DFT results

[r²SCAN] B substituting for Si at the Σ3 (112)[1-10] symmetric tilt grain boundary in fluorite CoSi2, 0.96 solute atoms per nm² (remark: not checked against measurements): segregation energy from the same sort of site in bulk CoSi2 (negative if bound) (most stable site) = -0.94 eV